Simulation summary

At the HSE06 ΔSCF on r2SCAN+rVV10 geometries level, a Cl atom (bonded to Al; one of 5 alike) of intact adsorbed Al2Cl6 on low-cristobalite SiO2 (101) facet terminated by single silanols at 4.9/nm² (θ = 0.61 nm⁻²) (remark: not checked against measurements; partly dissociated, with a bond stretched by over 18%; at best metastable, as a reacted form is lower) shows a core-level Cl 2p3/2 binding-energy shift (relative to Cl bonded to Al in gaseous Al2Cl6) of -0.93 eV. According to RPBE ΔSCF on r2SCAN+rVV10 geometries, a Cl atom (bonded to 3 Ru of the surface; one of 2 alike) of reacted Si(nPr)Cl3 (split into C3H7ClSi (on O and Ru) and 2 × Cl (on Ru)) on Ru(0001), with a quarter layer of O in hcp hollows (2×2) (coverage 0.99 per nm²) (remark: not checked against measurements; other products may be lower) has a core-level Cl 2p3/2 binding-energy shift (relative to Cl bonded to Si in gaseous Si(nPr)Cl3, after adding the adsorbate-free surface's work function) of -2.47 eV.